| Compound | System | Functional | Remark | Result |
|---|---|---|---|---|
| HfO2(-111) (monoclinic, hydroxylated, terminal OH 2.3/nm², bridging OH 2.3/nm²) | reaction O-H* + Ru(dmbd)(CO)3 → O-Ru(CO)3(dmbd·H)* (Ru(dmbd)(CO)3 = tricarbonyl(2,3-dimethylbutadiene)ruthenium), 1.31 nm² supercell, gas pressure 10 Pa | transition-state theory on optB88-vdW//r2SCAN+rVV10 | r2SCAN+rVV10 missed its lab check on sticking probabilities; a lower path may exist; with estimated vibrations | log k (base 10, k in s⁻¹) for the surface reaction from the adsorbed state at 250 °C -4.5 |
| bare Cu(111) | reaction [C4H8S]H* + RuO4 → [C4H8S]ORuO2(OH)* at a full inhibitor layer of butanethiol (bound by BuSH → C4H9S* + ½ H2; 6.1 per nm²), 1.48 nm² cell, gas at 10 Pa | transition-state theory on rev-vdW-DF2//r2SCAN+rVV10 | not checked against measurements; an unconfirmed saddle; the adsorbed precursor is ionized, so this holds only at about one per cell; with estimated vibrations | log k (base 10, k in s⁻¹) for the surface reaction from the adsorbed state at 250 °C 0.3 |
| clean Ru(0001) surface | reaction HfCp(NMe2)3 → Hf(C5H5)(NMe2)2* + NMe2* (HfCp(NMe2)3 = (cyclopentadienyl)tris(dimethylamido)hafnium) at a full inhibitor layer of (dimethylamino)trimethylsilane (bound by SiMe3(NMe2) → SiC5H14N* + ½ H2; 1.9 per nm²), 1.57 nm² supercell, gas pressure 10 Pa | transition-state theory on optB88-vdW//r2SCAN+rVV10 | not checked against measurements; from a constrained structure, not a true saddle; the inhibitors move aside, over an unknown barrier; with estimated vibrations | log k (base 10, k in s⁻¹) for the surface reaction from the adsorbed state at 250 °C -12.5 |
| methylated amorphous SiO2 with 2.8 Si-CH3/nm² and 1.4 OH/nm² (model of SiOCH) | reaction PhPO3H2 → C6H6O3P* + H* (by O-H scission, opening one of the surface's Si-O bonds; PhPO3H2 = phenylphosphonic acid), 1.45 nm² supercell, gas pressure 10 Pa | transition-state theory on rev-vdW-DF2//r2SCAN+rVV10 | this method missed its lab check on sticking probabilities; a lower path may exist; one patch of a glass that a learned potential made; the slab may have a lower form; with estimated vibrations | log k (base 10, k in s⁻¹) for the surface reaction from the adsorbed state at 250 °C -3.8 |
| clean W(110) surface | reaction Hf(NMe2)4 → Hf(NMe2)3* + NMe2* (Hf(NMe2)4 = tetrakis(dimethylamido)hafnium) at a full inhibitor layer of 1-hexene (bound by BuCHCH2 → C6H11* + ½ H2; 3.4 per nm²), 1.48 nm² supercell, gas pressure 10 Pa | transition-state theory on rev-vdW-DF2//r2SCAN+rVV10 | not checked against measurements; from a constrained structure, not a true saddle; with estimated vibrations | log k (base 10, k in s⁻¹) for the surface reaction from the adsorbed state at 250 °C -28.7 |
| amorphous Al2O3 surface bearing 7.2 OH groups per nm² | reaction O-H* + MoCl5 → O-MoCl4* + HCl at a full inhibitor layer of pinacolborane (bound by HBpin + H* → BC6H12O2* + H2; 2.7 per nm²), less one molecule per cell,, 1.11 nm² supercell, gas pressure 10 Pa | transition-state theory on rev-vdW-DF2//r2SCAN+rVV10 | not checked against measurements; one patch of a glass that a learned potential made; the slab has a lower form; with estimated vibrations | log k (base 10, k in s⁻¹) for the surface reaction from the adsorbed state at 400 °C 4.9 |
| bare TiN(100) surface | reaction [C6H6N]* + GaMe3 → Me* + [C6H6N]GaMe2 (GaMe3 = trimethylgallium) at a full inhibitor layer of aniline (bound by aniline → C6H6N* + ½ H2; 4.5 per nm²), 1.78 nm² supercell, gas pressure 10 Pa | transition-state theory on optB88-vdW//r2SCAN+rVV10 | not checked against measurements; a higher saddle may lie on the way; from a constrained structure, not a true saddle; with estimated vibrations | log k (base 10, k in s⁻¹) for the surface reaction from the adsorbed state at 250 °C -13.8 |